First-principles data

Compound; Case; Functional; Remark; Result
anatase polymorph of TiO2 with substitution of 1 Ti by Zn and 2 O by F in every 16 formula units; most stable of the configurations tested, unstressed P-4m2 structure; r2SCAN+rVV10; not checked against measurements; "mean bond length of Ti 1.941 Å; shortest bond of Ti 1.826 Å; effective coordination number of Ti 5.9; largest displacement of Ti from its ideal site 0.09 Å; mean bond length of Zn 2.039 Å; shortest bond of Zn 1.997 Å"
(100)-oriented anatase TiO2/GeO2 superlattice; 3 and 1 cation planes in turn, stress-free, space group Pmma; r2SCAN+rVV10; not checked against measurements; "mean bond length of Ti 1.941 Å; shortest bond of Ti 1.913 Å; effective coordination number of Ti 6; largest displacement of Ti from its ideal site 0.04 Å; mean bond length of Ge 1.900 Å; shortest bond of Ge 1.885 Å"